Calculated properties

Compound	Space group	Case	Theory	Remark	Result
Dy1 Ni2 Si2	#139	-	r2SCAN meta-GGA	-	density of states within about 0.2 eV of the Fermi level 1.656 states/eV per atom; spin polarisation near the Fermi level -64.89 %; largest spin moment on one atom 4.792 μB
Hf1 Ir2 W2 Zr1	#44	-	MS-B86bl	-	energy of formation -0.50 eV per atom
Cd2 Cs2 Cu2 S3 Se1	#8	-	vdW-DF2	doubtful: the cell and its end members may not have kept one structure	energy of mixing from CsCuCdSe2 and CsCuCdS2 in the Cmme structure 1.953 meV/atom
Cs1 F6 H3 Tl2	#12	-	DFT (PBEsol)	-	density 4.509 g/cm³; mean distance to the nearest neighbour 1.569 Å; lattice constant a 7.535 Å; lattice constant b 13.08 Å; lattice constant c 5.559 Å; β of the conventional cell 117.7 °
Gd1 Ni1 Sb1	#216	Cu atom occupying a Ni lattice site, 1 of 8 replaced	DFT (PBEsol)	-	substitution energy 0.79 eV
B1 La2 Pd6	#164	(0001) slab, 10.6 Å thick layer	HSE12s	-	calculated band gap 0.00 eV
ordered GaP0.625As0.375	#156	Ge atom occupying a Ga lattice site (site 2 of 8), 1 of 24 replaced	r2SCAN meta-GGA	-	lattice constant a 3.909 Å; lattice constant c 25.66 Å; mean distance from the doped site to its 4 nearest neighbours 2.423 Å; change in volume per atom 0.300 %
VMo4Si3	I4/mcm	-	DFT-LDA	-	density of states within about 0.4 eV of the Fermi level 0.638 states/eV per atom
Ga8 Mg2 Ni1	#65	-	r2SCAN meta-GGA	-	density of states within about 0.4 eV of the Fermi level 0.335 states/eV per atom
Cd3 Se2 Te1	#119	neutral interstitial O atom, supercell of 30 atoms	DFT (PBEsol)	-	calculated widest gap near the Fermi level 0.289 eV; calculated gap between filled and empty levels 0.289 eV
Mg2ScZrAu2Ag2	P-4m2	Na substituting for Zr, 1 in 4	AM05	-	density of states within about 0.4 eV of the Fermi level 0.547 states/eV per atom
Ir1 Ni2 Zn4	#139	Mn atom occupying an Ir lattice site, 1 of 4 replaced	BEEF-vdW	-	substitution energy 1.24 eV
W5Ir4Ni	P4/mmm	(101) surface, 10.8 Å film	HSE06 hybrid DFT	-	calculated band gap 0.00 eV
Au1 Cu1 Si1	#216	neutral interstitial O atom, supercell of 24 atoms	DFT-LDA	-	density of states within about 0.4 eV of the Fermi level 0.333 states/eV per atom
C1 Ge1 Si3	#160	Al atom occupying a Si lattice site (site 3 of 6), 1 of 18 replaced	HSE06 hybrid DFT	-	density of states within about 0.4 eV of the Fermi level 0.075 states/eV per atom
AuGa	P63/mmc	(11-20) surface, 3.8 Å film	r2SCAN meta-GGA	doubtful	work function 4.82 eV
Ge1 N1 Zr3	#63	O atom occupying a N lattice site, 1 of 6 replaced	HSE06 hybrid DFT	-	substitution energy -1.54 eV
B2 Co5 Ga1	#71	-	DFT (PBEsol)	-	energy of formation -0.24 eV per atom
NiWO4	P2/c	(110) surface, 7.1 Å film	LDA+U	not the ground state	electron affinity 6.11 eV
In3O4	I41/amd	Zn substituting for In (4-fold site), 1 in 12	r2SCAN meta-GGA	-	density of states within about 0.4 eV of the Fermi level 0.124 states/eV per atom
SrPtSb	P-6m2	-	r2SCAN meta-GGA	-	density of states within about 0.2 eV of the Fermi level 0.476 states/eV per atom; mean Fermi velocity 6.428 10⁵ m/s
H2 Mn1 O7 P2	#15	Au atom occupying a Mn lattice site, 1 of 4 replaced	r2SCAN meta-GGA	-	calculated widest gap near the Fermi level 2.768 eV; calculated gap between filled and empty levels 0.000 eV
Ta1 Ti5	#189	-	DFT (PBEsol)	-	density of states within about 0.2 eV of the Fermi level 1.496 states/eV per atom
Au4 In2 Sb1 Sn1	#25	-	HSE06 hybrid DFT	-	volume 21.8 Å³ per atom
Cs4 Li4 S3 Se1	#8	-	HSE06 hybrid DFT	-	volume 36.4 Å³ per atom
zinc-blende aluminium nitride	-	Ag atom occupying an Al lattice site, 1 of 27 replaced	r²SCAN+rVV10	-	substitution energy 8.05 eV
CsRbAu2	Amm2	-	DFT (PBEsol)	-	lowest optical phonon at the zone centre (negative if imaginary) 45.87 cm⁻¹
Au1 Ta8	#139	-	mTASK	-	density of states within about 0.2 eV of the Fermi level 0.645 states/eV per atom
Cd2 S2 Se1 Sn1	#156	(11-20) slab, 4.0 Å thick layer	r2SCAN meta-GGA	-	electron affinity 3.29 eV
Rh1 Y6 Zn1	#12	neutral Zn vacancy, supercell of 32 atoms	DFT (PBEsol)	-	density of states within about 0.4 eV of the Fermi level 1.216 states/eV per atom
Ga1 Pd1 Sc1	#62	(001) slab, 7.5 Å thick layer	DFT-LDA	-	density of states within about 0.2 eV of the Fermi level 0.827 states/eV per atom
Sr2GaSbP	P21/m	-	HSE06 hybrid DFT	-	density of states within about 0.2 eV of the Fermi level 0.327 states/eV per atom